DFT results

BSH (P2_1/m), on the lattice of BSF; PET-MAD-S 1.6+D3(BJ) (machine-learned potential); lowest ω_opt(Γ) (< 0 if imaginary) 63.72 cm^-1
KNaCu2Se2 (P-3m1); LAK (remark: doubtful: it includes the strain energy of another functional's geometry); heat of formation -0.80 eV atom⁻¹
Sr3Mg2CoO6 (C2); AM05; V/N 15.3 A^3/atom
NaLiH4O2BrI (Pm); r2SCAN+D3(BJ); average ε_∞ 2.807; direction-averaged n(0) 1.675
HfSn3SSe7 (P3m1); r2SCAN+D3(BJ); V/N 25.6 A^3/atom
fergusonite LuNbO4 (C2/c); PBEsol0+SOC (remark: without LO-TO splitting); highest Γ-point phonon frequency 843 cm^-1
CsAuBr2 (C2/m); DFT (r2SCAN); V/N 56.6 A^3/atom
Y2CuZnAs2O2 (P-4m2), +2.4% biaxial strain in the (110) plane; DFT (r2SCAN); lowest ω_opt(Γ) (< 0 if imaginary) 40.68 cm^-1
Ag2GeSTe2 (Cmc21); optB86b-vdW (remark: doubtful: it includes the strain energy of another functional's geometry); heat of formation -0.06 eV atom⁻¹
InMoO4F (C2/m), at 1.5 GPa; DFT-PBEsol; static dielectric constant 6.5
InAlP2 (P-4m2), +3% biaxial strain in the (100) plane; PET-MAD-S 1.6 (machine-learned potential); V/N 24.0 A^3/atom
HfZr3Cu2 (P4mm); DFT-PBEsol; ρ(300 K) 30.6 μΩ-cm
Na2PdH4 (I4/mmm); hybrid DFT (HSE06); calculated min. direct gap 3.484 eV
Ga3Al2As3P2 (Cm), +0.75% shear strain between [001] and [010]; AM05; calculated min. direct gap 1.321 eV
BaSrPBr (R3m); DFT (r2SCAN); lattice parameter a 4.578 angstrom; c 22.96 angstrom; density 4.015 g cm⁻³; average nearest-neighbor distance ⟨d_NN⟩ 3.154 angstrom; average distance from P to its 6 nearest neighbors 3.096 angstrom
AgCuSb (F-43m); hybrid DFT (HSE06); C44 25.71 GPa; polycrystalline Poisson's ratio ν (Hill average) 0.383; polycrystalline longitudinal sound velocity 3.630 km s⁻¹; isotropic aggregate V_S 1.583 km s⁻¹; Debye temperature derived from elastic moduli 196.8 K
CsAg2I3 (Immm); DFT-PBEsol (remark: without LO-TO splitting); highest Γ-point phonon frequency 127 cm^-1
GeSi5 (Imm2), at 2 GPa; PET-OMAD-S (machine-learned potential); V/N 20.0 A^3/atom
Nb4Si3GeS4 (I-42m), on the lattice of Nb4Si3GeSe4; HSE06+D3(BJ); calculated energy gap 0.00 eV
TaNi2As2 (P-3m1); hybrid DFT (HSE06); electronic density of states near the Fermi level (within about 0.2 eV) 0.300 states/eV per atom
Mg4AlNbO8 (F-43m); hybrid DFT (HSE06); calculated min. direct gap 5.340 eV
V5W3 (Cmmm), on the lattice of Ta5W3; rSCAN; electronic density of states near the Fermi level (within about 0.2 eV) 1.425 states/eV per atom
Mg3CdZn4Te8 (P3m1); DFT-PBEsol; lowest ω_opt(Γ) (< 0 if imaginary) 16.41 cm^-1
GaAlBSb3 (Imm2); DFT (LDA) (remark: doubtful: it includes the strain energy of another functional's geometry); heat of formation 0.18 eV atom⁻¹